* MgCdS2 in Pmc21: HSE06 hybrid DFT theoretical electronic band gap 3.27 eV